DFT results

With HSE06 hybrid DFT, we obtain for Li2LaAlO4 in I-42m, No. 121 (+2.4% biaxial strain in the (110) plane, other dimensions held) a theoretical Eg^dir of 6.535 eV.
With r2SCAN meta-GGA, we obtain for CdHgZn2Te4 in Cm a softest optical mode frequency at q = 0 (negative if unstable) of 24.01 cm^-1.
With r2SCAN+SOC, we obtain for V5RhSi2 in P-4m2 (on the lattice of V5RhGa2) a density of states within about 0.2 eV of the Fermi energy of 0.701 states/eV per atom.
With DFT (PBEsol), we obtain for Ca4AsS2Cl in I4/mmm, No. 139 a hole effective mass (harmonic mean over directions) of 0.466 mₑ, a shear modulus (VRH average) of 34.70 GPa, a Young's modulus (Voigt–Reuss–Hill average) of 84.88 GPa, an elastic stiffness coefficient c11 of 124.1 GPa and an elastic stiffness coefficient c12 of 19.31 GPa.